Simulation summary

| formula | system | functional | remark | ⁷¹Ga quadrupole coupling constant (C_Q) [MHz] |
|---|---|---|---|---|
| InGaZnO<sub>4</sub> with an amorphous structure | Ga atom (bonded to 5 O; 2.67 Å from the defect) at interstitial H (charge -1; as H on metal; nearest metals In at 2.1 Å, In at 2.1 Å, Zn at 2.7 Å, Ga at 2.7 Å and In at 2.7 Å) | LAK on r²SCAN geometries | such values missed their lab check; a learned potential made the glass; usually not the lowest form at this charge | 21.5 |